a-SiO$_2$ with a surface OH coverage of 4.1 per nm², MoCl5 adsorbed on a full inhibitor layer of pivalic acid (bound by tBuCOOH + OH* → C5H9O2* + H2O; 2.8 per nm²), less one molecule per cell,, slab cell with a surface area of 1.45 nm²
functional: r2SCAN+rVV10
remark: one patch of a glass that a learned potential made; the slab has a lower form
shortest distance from the molecule's Cl to the surface's H: 2.19 Å
shortest distance from the molecule's Mo to an inhibitor's O: 2.13 Å
height of the precursor's Mo above the undisturbed layer's top heavy atom: -1.3 Å
net Bader charge of the adsorbed molecule: -0.09 e

amorphous Si$_3$N$_4$ with surface densities of 4.3 NH$_2$ and 4.3 NH per nm², TiCl4 adsorbed on a full inhibitor layer of acetic acid (bound by AcOH + NH2* → C2H3O2* + NH3; 4.3 per nm²), slab cell with a surface area of 1.16 nm²
functional: r2SCAN+rVV10
remark: one patch of a glass that a learned potential made; the slab has a lower form
shortest distance from the molecule's Cl to the surface's H: 2.36 Å
shortest distance from the molecule's Ti to the surface's N: 2.29 Å
shortest distance from the molecule's Ti to an inhibitor's O: 2.07 Å
height of the precursor's Ti above the undisturbed layer's top heavy atom: -0.6 Å
net Bader charge of the adsorbed molecule: -0.16 e